We ran PBE, unrelaxed on hollandite-type manganese dioxide and found that its avg. AM spin splitting (DFT-PBE) is 0.072 eV, its largest altermagnetic band splitting calculated with PBE is 0.59 eV and its largest PBE site magnetic moment is 2.31 μ_B.

We ran PBE, unrelaxed on Gd$_2$Sc$_2$OsCl$_4$ [Cc] and found that its avg. AM spin splitting (DFT-PBE) is 0.037 eV, its largest altermagnetic band splitting calculated with PBE is 0.14 eV and its largest PBE site magnetic moment is 6.92 μ_B.

We ran PBE, unrelaxed on CoF$_3$ (cobalt trifluoride) [C2/c] and found that its avg. AM spin splitting (DFT-PBE) is 0.044 eV, its largest altermagnetic band splitting calculated with PBE is 0.21 eV and its largest PBE site magnetic moment is 2.78 μ_B.

When FeCl$_2$F [Fddd] is calculated with PBE, unrelaxed, the avg. AM spin splitting (DFT-PBE) is 0.038 eV, the largest altermagnetic band splitting calculated with PBE is 0.22 eV and the largest PBE site magnetic moment is 3.68 μ_B.

We ran PBE, unrelaxed on AlRuO$_4$ [I4$_1$md] and found that its avg. AM spin splitting (DFT-PBE) is 0.086 eV, its largest altermagnetic band splitting calculated with PBE is 0.40 eV, its degree of spin polarisation of a current flowing in the optimum direction at the PBE level is 48 % and its largest PBE site magnetic moment is 0.83 μ_B.

We ran PBE, unrelaxed on PbReO$_3$ [Imma] and found that its avg. AM spin splitting (DFT-PBE) is 0.050 eV, its largest altermagnetic band splitting calculated with PBE is 0.25 eV and its largest PBE site magnetic moment is 1.00 μ_B.

When MnMoN [I4$_1$md] is calculated with PBE, unrelaxed, the avg. AM spin splitting (DFT-PBE) is 0.135 eV, the largest altermagnetic band splitting calculated with PBE is 0.88 eV, the degree of spin polarisation of a current flowing in the optimum direction at the PBE level is 13 % and the largest PBE site magnetic moment is 2.71 μ_B.

We ran PBE, unrelaxed on Sc$_2$MnFeSi$_2$ [Pmc2$_1$] and found that its avg. AM spin splitting (DFT-PBE) is 0.038 eV, its largest altermagnetic band splitting calculated with PBE is 0.23 eV, its degree of spin polarisation of a current flowing in the optimum direction at the PBE level is 39 % and its largest PBE site magnetic moment is 2.55 μ_B.

We ran PBE, unrelaxed on FeSeI [I2$_1$2$_1$2$_1$] and found that its avg. AM spin splitting (DFT-PBE) is 0.125 eV, its largest altermagnetic band splitting calculated with PBE is 0.77 eV and its largest PBE site magnetic moment is 3.06 μ_B.

We ran PBE, unrelaxed on Cs$_2$MgMn$_2$Te$_4$ [P4$_2$/nnm] and found that its avg. AM spin splitting (DFT-PBE) is 0.047 eV, its largest altermagnetic band splitting calculated with PBE is 0.37 eV and its largest PBE site magnetic moment is 4.10 μ_B.

We ran PBE, unrelaxed on AgFeOF$_2$ [Imma] and found that its avg. AM spin splitting (DFT-PBE) is 0.062 eV, its largest altermagnetic band splitting calculated with PBE is 0.26 eV and its largest PBE site magnetic moment is 3.48 μ_B.

We ran PBE, unrelaxed on CrVBr$_4$ [C2/c] and found that its avg. AM spin splitting (DFT-PBE) is 0.027 eV, its largest altermagnetic band splitting calculated with PBE is 0.13 eV and its largest PBE site magnetic moment is 3.48 μ_B.

We ran PBE, unrelaxed on YCoGa [Pnma] and found that its avg. AM spin splitting (DFT-PBE) is 0.000 eV, its largest altermagnetic band splitting calculated with PBE is 0.00 eV, its degree of spin polarisation of a current flowing in the optimum direction at the PBE level is 0.0 % and its largest PBE site magnetic moment is 0.00 μ_B.

We ran PBE, unrelaxed on spinel cadmium manganite and found that its avg. AM spin splitting (DFT-PBE) is 0.057 eV, its largest altermagnetic band splitting calculated with PBE is 0.32 eV and its largest PBE site magnetic moment is 3.12 μ_B.

When MnFeCoAs [I4$_1$/amd] is calculated with PBE, unrelaxed, the avg. AM spin splitting (DFT-PBE) is 0.045 eV, the largest altermagnetic band splitting calculated with PBE is 0.42 eV, the degree of spin polarisation of a current flowing in the optimum direction at the PBE level is 26 % and the largest PBE site magnetic moment is 3.25 μ_B.

When CoMn$_2$O$_6$ [P4$_2$/mnm] is calculated with PBE, unrelaxed, the avg. AM spin splitting (DFT-PBE) is 0.068 eV, the largest altermagnetic band splitting calculated with PBE is 0.41 eV, the degree of spin polarisation of a current flowing in the optimum direction at the PBE level is 4 % and the largest PBE site magnetic moment is 2.05 μ_B.

When Fe$_2$SiO$_4$F [C2/c] is calculated with PBE, unrelaxed, the avg. AM spin splitting (DFT-PBE) is 0.139 eV, the largest altermagnetic band splitting calculated with PBE is 0.67 eV, the degree of spin polarisation of a current flowing in the optimum direction at the PBE level is 97 % and the largest PBE site magnetic moment is 3.61 μ_B.